First-principles data

SG4 run on Mg2SnZnO4 (Pmm2) finished: hole mass (harmonic mean over directions) = 0.843 m_e
PET-OMat-S (machine-learned potential) run on BeCu2BrCl3 (Cm), -2.4% equibiaxial strain in (010), other strain components zero finished: energy relative to the unstrained cell = 5.889 meV/atom, mean in-plane stress, positive in tension = -1.880 GPa
HSE run on Fr6S2IBr (P-6m2) finished: calculated smallest direct gap = 2.313 eV
PET-OMat-S (machine-learned potential) run on SrPd3Au2 (P6/mmm) finished: volume = 20.2 Å³ per atom
AM05 run on Cr2MoMn (R-3m) (remark: doubtful: it includes the strain energy of another functional's geometry) finished: formation energy = 0.10 eV per atom
GGA-PBEsol run on GaGeBi (R-3m) finished: volume = 28.7 Å³ per atom
MACE-MPA-0+D3(BJ) (machine-learned potential) run on Ga4S4TeSe (Imm2) (remark: without LO-TO splitting) finished: highest zone-center phonon = 374 cm⁻¹
SevenNet-l3i5 (machine-learned potential) run on PtCd5 (Cmmm) finished: volume = 20.1 Å³ per atom
HSE run on BaAlGaPo4 (I222) finished: electron effective mass = 0.24 electron masses
r²SCAN run on PtZrF6 (R-3) finished: density of states within about 0.2 eV of the Fermi level = 0.870 states/eV per atom
PET-MAD-S 1.6 (machine-learned potential) run on Cd2BN2Cl (C2/c) (remark: without LO-TO splitting) finished: highest zone-center phonon = 1717 cm⁻¹
GGA-PBEsol run on K3InP2 (Ibam) (remark: without LO-TO splitting) finished: highest zone-center phonon = 270 cm⁻¹
r2SCAN+rVV10 run on RuNi2Ge4 (R-3m) finished: formation energy = -0.14 eV per atom
r2SCAN+D4 run on BiSb3In4O12 (Pm) finished: hole mass (harmonic mean over directions) = 2.359 m_e
HSE run on Li2MgBrCl3 (Amm2) finished: highest zone-centre vibration of the computed cell = 368.1 cm⁻¹, energy of mixing from Li2MgBr4 and Li2MgCl4 in the Cmmm structure = 6.366 meV/atom
GGA-PBEsol run on InGaAlN3 (Cm) finished: volume = 12.3 Å³ per atom
PET-OMat-S (machine-learned potential) run on Zr2MnTi3Nb3Au3 (Cmm2) finished: bulk modulus = 120 GPa
HSE run on LaPdGa5 (P4/mmm) (remark: doubtful: it includes the strain energy of another functional's geometry) finished: formation energy = -0.59 eV per atom
v2-sregTM run on HfNbTi2C4 (P2/m) finished: density of states within about 0.2 eV of the Fermi level = 0.235 states/eV per atom
HSE run on BaZrSi2O7 (C2), in the SrZrSi2O7 lattice finished: calculated band gap = 6.24 eV
GGA-PBEsol run on ScIn2N3 (P3m1), -1% (0001) biaxial strain finished: calculated band gap = 0.73 eV
PET-OMAD-S (machine-learned potential) run on 4H-SiC, -1% (11-20) biaxial strain finished: energy relative to the unstrained cell = 3.470 meV/atom, mean in-plane stress, positive in tension = -5.427 GPa
LDA run on Cu3AgIn (Cm) finished: density of states within about 0.2 eV of the Fermi level = 0.274 states/eV per atom
r²SCAN run on Cs2ScGaTe4 (C2) finished: electron effective mass = 0.78 electron masses